| crystal | symmetry | system | functional | remark | result | experiment |
|---|---|---|---|---|---|---|
| WSSe | - | freestanding sheet | r2SCAN | - | calculated smallest direct gap 2.015 eV | - |
| HfSSe | - | freestanding sheet | HSEsol | doubtful | electron affinity 4.84 eV | - |
| Al₂SbAs | P4̄m2 | - | PET-OMat-S (machine-learned potential) | - | shear modulus (Hill average) 33.02 GPa; Young's modulus (Hill average) 83.13 GPa; elastic constant C11 107.9 GPa; elastic constant C12 22.22 GPa; elastic constant C13 42.20 GPa; elastic constant C33 88.14 GPa | - |
| vanadium manganese oxide (VMn₃O₈) | Pmmm | +1% (010) biaxial strain | PBE | - | volume 9.7 Å³ per atom | - |
| tungsten selenide (WSe₂) | - | freestanding sheet | PBE | - | formation energy -0.46 eV per atom | - |
| PbSi₇C₈ | P3m1 | - | GFN1-xTB (tight binding) | - | electron effective mass 0.60 electron masses | - |
| copper cadmium sulfide (CuCdS₂) | P4̄m2 | at 2 GPa | RPBE | - | density of states within about 0.2 eV of the Fermi level 0.825 states/eV per atom; mean Fermi velocity 2.800 10⁵ m/s | - |
| barium lead tin oxide (Ba₃Pb₂SnO₉) | Cmmm | at 10 GPa | PBE | - | volume 14.7 Å³ per atom | - |
| HfMg₄SiO₈ | C2/m | at 16 GPa | r2SCAN | - | lattice constant a 10.01 Å; lattice constant b 5.728 Å; lattice constant c 5.833 Å; density 5.242 g/cm³; mean distance to the nearest neighbour 1.856 Å; shortest distance from Si to its first shell of neighbours 1.767 Å | - |
| zirconium niobium silicide (ZrNb₃Si₄) | Pmm2 | - | PBEsol | - | volume 15.9 Å³ per atom | - |
| AlScO₃ perovskite | - | uniaxial strain ε = -3% along [001] | MACE-MPA-0 (machine-learned potential) | - | energy relative to the unstrained cell 7.848 meV/atom; uniaxial stress, positive in tension -8.609 GPa | - |
| Si | - | - | PBEsol | - | Poisson's ratio (Hill average) 0.225; Vickers hardness (empirical estimate) 9.328 GPa; longitudinal speed of sound in a polycrystal 8.695 km/s; transverse speed of sound in a polycrystal 5.181 km/s; elastic Debye temperature 626.3 K | Poisson's ratio 0.22 (polycrystal, polysilicon), Knoop hardness 1150 kgf/mm² (cubic, 298 K), longitudinal speed of sound 8600 m/s, or 8.6 km/s, transverse speed of sound 5.35 km/s (298 K, isotropic average from elastic moduli), Debye temperature 650 K (diamond, 0 K) |
| niobium vanadium selenide (Nb₃VSe₆) | P6₃22 | - | PBEsol | - | magnetic moment 0.20 μB per atom | - |
| Al₄In₂N₅P | P3m1 | - | rev-vdW-DF2 | - | formation energy -0.82 eV per atom | - |
| strontium zirconium tin oxide (Sr₂ZrSnO₆) | I4/m | biaxially strained by +1.5% in the (001) plane, cell otherwise fixed | PBEsol | - | electron effective mass 0.50 electron masses | - |
| Ta4Ti3C7 | Cm | -3% biaxial strain in the (001) plane | PBEsol | doubtful | energy relative to the unstrained cell 42.87 meV/atom | - |